Calculated properties

| Compound | System | Theory | Remark | Energy of the crystal that it was cut from relative to the bulk monoclinic (P21/c) phase [meV per cation] |
|---|---|---|---|---|
| isolated slab with 2 metal-atom layers built from bulk ferroelectric Pca21 Hf0.5Zr0.5O2 in the (001) orientation | spontaneous polarization along c, Hf/Zr/Hf/Zr plane sequence, top and bottom surfaces each with 2 H2O added per 26 Å² | one-shot HSE06 on r2SCAN+rVV10 orbitals and geometries | not checked against measurements | 66.7 |
| isolated slab with 8 metal-atom layers built from bulk ferroelectric Pca21 HfO2 in the (101) orientation | polar along c, unpassivated, lateral cell optimized, areas and face polarities as cut | PBEsol on r2SCAN+rVV10 geometries | not checked against measurements | 60.0 |
| a free-standing (001) film of 8 cation layers cut from non-polar orthorhombic (Pbcn) ZrO2 | indexed on a 5.0 × 5.6 × 5.2 Å cell, bare | one-shot HSE06 on r2SCAN+rVV10 orbitals and geometries | not checked against measurements | 108.6 |